Calculated properties

Within MS-B86bl, La substituting for Ra in RaO [Fm-3m] (1 in 16) (remark: doubtful: the moment doesn't fit the electron count, so bands are partly filled on this k-mesh) is found to have a total spin magnetic moment of the cell of 0.778 Bohr magnetons and a maximum atom-resolved spin moment of 0.023 Bohr magnetons.
The neutral O_i defect in Sr2ScRuO6 [C2/m, no. 12] (30 atoms per supercell) was studied in r²SCAN (remark: not the ground state), where its total spin magnetic moment of the cell equals 9 Bohr magnetons and its maximum atom-resolved spin moment equals 1.730 Bohr magnetons.
Within PBEsol, the neutral O_i defect in double perovskite La2MnNiO6 [P21/c, no. 14] (40 atoms per supercell) is found to have a total spin magnetic moment of the cell of 20 Bohr magnetons and a maximum atom-resolved spin moment of 2.646 Bohr magnetons.
Within mTASK, the neutral V_Mg defect in MgZnO2 [P63mc, no. 186] (32 atoms per supercell) is found to have a total spin magnetic moment of the cell of 1.968 Bohr magnetons and a maximum atom-resolved spin moment of 0.508 Bohr magnetons.
Within r²SCAN, the neutral V_Mg defect (next to 3 S and 1 Se) in Mg2Zn3S4Se [Cm, no. 8] (30 atoms per supercell) (remark: doubtful: the moment doesn't fit the electron count, so bands are partly filled on this k-mesh) is found to have a total spin magnetic moment of the cell of 1.667 Bohr magnetons and a maximum atom-resolved spin moment of 0.438 Bohr magnetons.
The neutral V_Al defect (site 4 of 5) in Al5PAs2Sb2 [R3m, no. 160] (70 atoms per supercell) was studied in PBEsol (remark: doubtful: the moment doesn't fit the electron count, so bands are partly filled on this k-mesh), where its total spin magnetic moment of the cell equals 0.751 Bohr magnetons and its maximum atom-resolved spin moment equals 0.153 Bohr magnetons.
Within r²SCAN, the Fe_Si defect (site 2 of 4) in Sn4Si4C5Ge3 [P1, no. 1] (1 out of 8) (remark: doubtful) is found to have a total spin magnetic moment of the cell of 2.353 Bohr magnetons.
Within PBEsol, the Zn_Al defect in Sc4InAl2N7 [R-3m, no. 166] (25% Zn substitution) (remark: doubtful) is found to have a total spin magnetic moment of the cell of 0.294 Bohr magnetons and a maximum atom-resolved spin moment of 0.136 Bohr magnetons.